First-principles data

| Crystal | Space group | Case | Theory | Remark | Result |
|---|---|---|---|---|---|
| Ti3Ta2Nb2N7 | R3m | - | rSCAN | - | density of states N(E) averaged over approximately E<sub>F</sub> ± 0.4 eV 0.411 states/eV per atom |
| WGeSi | Pm | -1% biaxial strain in the (001) plane | PBE | - | density of states N(E) averaged over approximately E<sub>F</sub> ± 0.4 eV 0.202 states/eV per atom; energy relative to the unstrained structure 4.592 meV per atom; mean in-plane stress σ<sub>∥</sub> (positive = tensile) -4.993 GPa |
| Nb<sub>2</sub>CN | Pmmm, #47 | atomic ordering with Pmmm symmetry | PBEsol | doubtful | density of states N(E) averaged over approximately E<sub>F</sub> ± 0.4 eV 0.445 states/eV per atom |
| V<sub>2</sub>Mo<sub>2</sub>Ge<sub>3</sub>Si<sub>5</sub> | Amm2, #38 | - | PBEsol | - | density of states N(E) averaged over approximately E<sub>F</sub> ± 0.4 eV 0.353 states/eV per atom |
| Al3B5As8 | Pm | - | r2SCAN | - | density of states N(E) averaged over approximately E<sub>F</sub> ± 0.4 eV 0.214 states/eV per atom |
| MnFe<sub>2</sub>Ni<sub>9</sub> | P-3m1, #164 | biaxial ε<sub>∥</sub> = +1.5%, (0001) plane | WC | - | density of states N(E) averaged over approximately E<sub>F</sub> ± 0.4 eV 0.837 states/eV per atom; near-E<sub>F</sub> spin polarization -34.89 %; maximum site-projected spin moment 3.145 μ_B |
| WRe<sub>3</sub>O<sub>12</sub> | Pm, #6 | at the lattice parameters of WMo<sub>3</sub>O<sub>12</sub> | rVV10 | doubtful | density of states N(E) averaged over approximately E<sub>F</sub> ± 0.4 eV 0.323 states/eV per atom |
| CoNi<sub>4</sub>Si<sub>10</sub> | R-3m, #166 | [0001] axis strained uniaxially by -2.25% | SCAN | - | density of states N(E) averaged over approximately E<sub>F</sub> ± 0.4 eV 0.203 states/eV per atom |
| VMoSe<sub>4</sub> | P2<sub>1</sub>/m, #11 | at the lattice parameters of WMoSe<sub>4</sub> | PBE | - | density of states N(E) averaged over approximately E<sub>F</sub> ± 0.4 eV 0.433 states/eV per atom; near-E<sub>F</sub> spin polarization 16.29 %; maximum site-projected spin moment 1.131 μ_B |
| SrEu | Cmmm, #65 | [010]–[001] shear strain: +3% | PBEsol | - | density of states N(E) averaged over approximately E<sub>F</sub> ± 0.4 eV 2.195 states/eV per atom; maximum site-projected spin moment 7.115 μ_B; energy relative to the unstrained structure 0.240 meV per atom; shear stress σ<sub>s</sub> 0.061 GPa |
| Hf<sub>2</sub>Ta<sub>5</sub>C<sub>7</sub> | I4/mmm, #139 | [110] axis strained uniaxially by +1% | PBE | - | density of states N(E) averaged over approximately E<sub>F</sub> ± 0.4 eV 0.292 states/eV per atom; energy relative to the unstrained structure 2.140 meV per atom; σ<sub>uniaxial</sub> (tensile > 0) 5.936 GPa |
| Li<sub>13</sub>Sn<sub>5</sub> | P-3m1, #164 | [1-100] axis strained uniaxially by +0.8% | PBEsol | - | density of states N(E) averaged over approximately E<sub>F</sub> ± 0.4 eV 0.187 states/eV per atom; energy relative to the unstrained structure 0.228 meV per atom; σ<sub>uniaxial</sub> (tensile > 0) 0.495 GPa |